DFT results

formula, space group, functional, mean atomic volume [Å^3/atom]
CuW2O6, Immm, r2SCAN+U, 11.6
MoRu3, P-6m2, DFT-r2SCAN, 14.0